{"compound": "anatase (TiO2)", "system": "bismuth incorporated on the titanium sublattice (Bi(Ti)), net spin moment: 1 μB for charge 0, 0 μB for charge -1", "method": "HSE06", "remark": "one charge is never the lowest (negative U); the host also self-traps holes; such energies were too low in their lab check", "vertical transition energy for radiative hole capture, initial charge state -1 [eV]": 1.44, "vertical optical ionization energy, hole to the valence band, initial charge state 0 [eV]": 3.27}
{"compound": "monoclinic HfO2", "space_group": "P21/c", "system": "vacancy of Hf next to interstitial H, net spin 0 μB at charge +1 and 1 μB at charge 0, in a metastable form at charge +1", "method": "DD-r²SCAN", "remark": "may be a broken-symmetry spin state; such values missed their lab check", "Eem for electron capture at q = +1 (vertical, if radiative) [eV]": 4.66}
{"compound": "baddeleyite (ZrO2)", "system": "arsenic incorporated on the oxygen sublattice (As(O)), 3-coordinate O site, mean O–Zr bond length 2.09 Å, spin-only moments 1 μB (charge +6) and 0 μB (charge +5), charge +6 in a higher-lying local minimum", "method": "DD-r²SCAN", "remark": "it has rearranged away from the named sites; one charge is never the lowest (negative U); an unsure charge correction; such values missed their lab check", "Eem for electron capture at q = +6 (vertical, if radiative) [eV]": 4.26}
{"compound": "ordered Hf0.5Zr0.5O2", "space_group": "Pc, monoclinic", "system": "lanthanum incorporated on the zirconium sublattice (La(Zr)), net spin moment: 1 μB for charge 0, 0 μB for charge -1", "method": "r²SCAN", "remark": "the same atoms are lower as another defect; such energies were too low in their lab check", "Eem for electron capture at q = 0 (vertical, if radiative) [eV]": 3.14}
{"compound": "diamond cubic Si", "space_group": "Fd-3m", "system": "C on Si's site next to N on Si's site, net spin 1 μB at charge 0 and 0 μB at charge -1", "method": "r²SCAN", "remark": "such energies were too low in their lab check", "Eem for electron capture at q = 0 (vertical, if radiative) [eV]": 0.33, "Franck-Condon photoionization energy for electron release from charge -1 [eV]": 0.49, "vertical transition energy for radiative hole capture, initial charge state -1 [eV]": 0.28, "vertical optical ionization energy, hole to the valence band, initial charge state 0 [eV]": 0.45}
{"compound": "wurtzite GaN", "space_group": "P63mc", "system": "Si on Ga's site next to a vacancy of Ga, net spin 2 μB at charge 0 and 1 μB at charge -1", "method": "HSE06", "remark": "the spin is unsure; such energies were too low in their lab check", "Eem for electron capture at q = 0 (vertical, if radiative) [eV]": 1.17, "Franck-Condon photoionization energy for electron release from charge -1 [eV]": 2.25, "vertical transition energy for radiative hole capture, initial charge state -1 [eV]": 0.96, "vertical optical ionization energy, hole to the valence band, initial charge state 0 [eV]": 2.05}
{"compound": "tetragonal SrTiO3", "space_group": "I4/mcm", "system": "Al on Ti's site, net spin 2 μB at charge +1 and 1 μB at charge 0", "method": "HSE06", "remark": "one charge is never the lowest (negative U); depends on the cell's size; may include a distortion of the host itself; such energies were too low in their lab check", "Eem for electron capture at q = +1 (vertical, if radiative) [eV]": 1.70, "vertical optical ionization energy, hole to the valence band, initial charge state +1 [eV]": 1.65}
{"compound": "β-Ga2O3", "space_group": "C2/m", "system": "Mg on Ga's site next to a vacancy of Ga, on the Ga site with 4 O neighbours at a mean 1.84 Å and the Ga site with 6 O neighbours at a mean 2.00 Å, net spin 2 μB at charge -2 and 1 μB at charge -3, in a metastable form at charge -2", "method": "DD-r²SCAN", "remark": "the pair isn't bound at some charges; an unsure charge correction; its two charges lie on unlike sites; such values missed their lab check", "Eem for electron capture at q = -2 (vertical, if radiative) [eV]": 1.35, "Franck-Condon photoionization energy for electron release from charge -3 [eV]": 4.27}
{"compound": "alpha-Al2O3", "space_group": "R-3c, rhombohedral", "system": "sodium incorporated on the aluminum sublattice (Na(Al)), net spin moment: 2 μB for charge 0, 1 μB for charge -1", "method": "r²SCAN", "remark": "less sure for a partly filled level; such energies were too low in their lab check", "Eem for electron capture at q = 0 (vertical, if radiative) [eV]": 5.91, "vertical optical ionization energy, hole to the valence band, initial charge state 0 [eV]": 1.24}
{"compound": "GaAs", "system": "vacant arsenic site adjacent to oxygen incorporated on the arsenic sublattice (Va(As)–O(As)), spin state with total moment 1 μB for defect charge +1 and 0 μB for defect charge 0, metastable form of the defect at charge +1", "method": "HISS", "remark": "one charge is never the lowest (negative U); such values missed their lab check", "Eem for electron capture at q = +1 (vertical, if radiative) [eV]": 0.68, "vertical optical ionization energy, hole to the valence band, initial charge state +1 [eV]": 1.04}